DFT results

According to PBEsol, the (11-20) face of Sb2SiZn (R3m, no. 160) (8.5 Å film) has a γ_surf of 0.51 J/m^2.
At the PET-OMat-S (machine-learned potential) level, the (0 1 0) face of AsIn5NP3 (Imm2, no. 44) (4.1 Å film) shows a γ_surf of 0.44 J/m^2.
According to r2SCAN, the (11-20) face of Cd4SSeTe2 (R3m, no. 160) (4.4 Å film) has a γ_surf of 0.24 J/m^2.
According to PBEsol, the (0 1 0) face of MoPt2-type Ni2V (5.3 Å film) has a γ_surf of 3.27 J/m^2.